Simulation summary

NbNi6Zn [P4/mmm]
functional: r2SCAN meta-GGA
saturation magnetisation μ_0M_s: 0.065 T
spin polarization at the Fermi level: -77 %

InScO3 [P63/mmc]
functional: r2SCAN meta-GGA
distance between the nearest scandium and oxygen atoms: 1.98 Å
distance between the nearest indium and oxygen atoms: 2.23 Å

Sr2PdAl2 [C2/c]
functional: r2SCAN meta-GGA
real part of the dielectric constant at a wavelength of 633 nm: -3.9
Im(ε) at 633 nm: 16

SnGa2Sr [Pnma]
functional: r2SCAN meta-GGA
N_4d(E_F) of Sr in states/(eV·Sr atom): 0.23
N_4s(E_F) of Ga in states/(eV·Ga atom): 0.037
N_4p(E_F) of Ga in states/(eV·Ga atom): 0.20
N_5s(E_F) of Sn in states/(eV·Sn atom): 0.075
N_5p(E_F) of Sn in states/(eV·Sn atom): 0.18

TlLiCs2Cl6 [Fm-3m]
functional: HSE06 hybrid DFT
calculated min. direct gap: 2.89 eV
calculated E_gap with SO coupling: 2.87 eV
calculated direct band gap with SOC: 2.87 eV

GeVO(PO4) [P-1]
functional: r²SCAN+U
average Bader volume of Ge: 18.4 Å3
average Bader volume of V: 8.2 Å3
average Bader volume of P: 2.8 Å3
average Bader volume of O: 14.1 Å3

Rh4ZrMg2Ge [P4/mmm]
functional: r2SCAN meta-GGA
shear modulus: 68.7 GPa
Young's modulus E: 182 GPa
transverse contraction ratio: 0.32
calculated density: 8.65 g/cm3
bulk modulus under hydrostatic loading: 171 GPa
universal anisotropy: 0.49

V4CN [C2/m]
functional: r2SCAN meta-GGA
heat of formation: -0.81 eV per atom

AmAl3EuO7 [Cmm2]
functional: r2SCAN meta-GGA
heat of formation: -3.32 eV per atom

Zn3RuMg [P2/m]
functional: r2SCAN meta-GGA
DOS at the Fermi level: 0.41 per eV per atom

ZnS2O6F2 [P-3]
functional: r²SCAN+rVV10
average Bader volume of Zn: 8.4 Å3
average Bader volume of S: 3.6 Å3
average Bader volume of O: 15.1 Å3
average Bader volume of F: 14.7 Å3

Ga4AgCoSc2 [Amm2]
functional: r2SCAN meta-GGA
shear modulus: 54.3 GPa
Young's modulus E: 139 GPa
transverse contraction ratio: 0.28
calculated density: 6.76 g/cm3
bulk modulus under hydrostatic loading: 105 GPa
universal anisotropy: 0.98

Pt4Fe [I4/m]
functional: r2SCAN meta-GGA
mean net atomic charge of Fe from Bader analysis: 0.99 e
mean net atomic charge of Pt from Bader analysis: -0.25 e

AlZn5Pt6 [Immm]
functional: r2SCAN meta-GGA
real part of the dielectric constant at a wavelength of 633 nm: -5.5
Im(ε) at 633 nm: 13

HgZnTe2 [Cm]
functional: r²SCAN+rVV10 shifted to the HSE06 gap
n_∞: 3.08
electronic contribution to the dielectric constant: 9.48
n(589 nm): 3.55
double refraction at long wavelengths: 0.042
double refraction for 589 nm light: 0.097
energy at which direct absorption first reaches 1 per micrometre: 1.07 eV

ScFe2Si2 [Pbcm]
functional: r2SCAN meta-GGA
heat of formation: -0.57 eV per atom

NiTi4(PO4)6 [R-3]
functional: r²SCAN+U
m* of holes parallel to the (001) plane: 1.5 m_0
hole mass parallel to the c-axis: 21 m_0

BaB2Br8 [C2/c]
functional: r²SCAN+rVV10
energy above the convex hull: 36 meV/atom
atomization energy per atom: 3.49 eV per atom
calculated density: 3.98 g/cm3

SrFe2O4 [P21/m]
functional: r²SCAN+U
electron effective mass m*: 2.60 m_0

InSc2Se [P63/mmc]
functional: r2SCAN meta-GGA
bulk modulus: 74 GPa

PtSe2Cl2 [C2/m]
functional: r²SCAN+rVV10 shifted to the HSE06 gap
calculated onset energy in excess of the band gap E_g: 0.21 eV
energy at which direct absorption first reaches 10 per micrometre: 1.86 eV
photovoltaic efficiency limit of a 0.5 μm film from direct optical transitions: 24.1 %

Zn4Cu2Sc [I4/mmm]
functional: r2SCAN meta-GGA
N_3d(E_F) of Sc in states/(eV·Sc atom): 0.84
N_3d(E_F) of Cu in states/(eV·Cu atom): 0.090
N_3d(E_F) of Zn in states/(eV·Zn atom): 0.008

CsPrS2O8 [Pnna]
functional: r2SCAN meta-GGA
C11: 53.4 GPa
C12: 21.0 GPa
C13: 26.3 GPa
C22: 32.4 GPa
C23: 20.9 GPa
C33: 74.7 GPa

Bi2HgCaBa [Cmc21]
functional: r²SCAN+rVV10
absolute value of eQV_zz/h at the calcium nucleus: 0.971 MHz
highest zero-field quadrupole resonance frequency of the Ca nuclei: 0.206 MHz

AuBr2 [P-1]
functional: r²SCAN+rVV10
average Bader volume of Au: 22.0 Å3
average Bader volume of Br: 31.3 Å3

VCr2S4 [Pbam]
functional: r2SCAN meta-GGA
heat of formation: -1.09 eV per atom

AuBa4P2 [Imma]
functional: r²SCAN+rVV10
electron population outside the atomic regions per formula unit: 0.19

CdSr2AsP [Cmc21]
functional: r²SCAN+rVV10
electron effective mass along b: 0.17 m_0
conduction-band effective mass along c: 0.17 m_0
electron effective mass m_e* along the a direction: 0.22 m_0

Sn2Mg3Sr [C2/m]
functional: r2SCAN meta-GGA
heat of formation: -0.43 eV per atom

AlCuBr2Cl2 [C2]
functional: r²SCAN+rVV10 shifted to the HSE06 gap
refractive index at 589 nm for light polarized at 21° to a: 1.81
index of refraction for b-polarized light (589 nm): 1.83
index of refraction at 589 nm for light polarized 25° from the c-axis: 1.83

CdAg3Cl6 [P21/c]
functional: HSE06 hybrid DFT
maximum magnitude of the atomic-sphere moment μ(Ag): 0.17 Bohr magnetons

CaYAgZn [P4mm]
functional: r2SCAN meta-GGA
spectral reflectance R(λ) at 450 nm: 39 %
spectral reflectance R(λ) at 550 nm: 47 %
spectral reflectance R(λ) at 633 nm: 55 %
spectral reflectance R(λ) at 650 nm: 60 %